Ca3RhC4 in C2/m, monoclinic / DFT (r2SCAN) / interband ε2 (3 eV) 11 / interband ε2 (5 eV) 2.9